DFT results

| Crystal | System | Theory | Remark | Polar displacement at the film center normalized to the bulk value (along the bulk polar direction) [%] | Magnitude of the in-plane relative cation–anion displacement in the middle of the slab [Å] | Relative cation–anion displacement at the centre of the film (positive for cations shifted towards the positive surface) [Å] |
|---|---|---|---|---|---|---|
| substrate-free ZrO2 film with a thickness of 8 cation layers, cut parallel to the (101) plane of the polar Pca21 crystal | polar axis along c, each face with 1 extra O in peroxide form per 37 Å² surface cell | r²SCAN+rVV10 | not checked against measurements; it may have no barrier to the lower form; only metastable | 49 | 0.136 | 0.065 |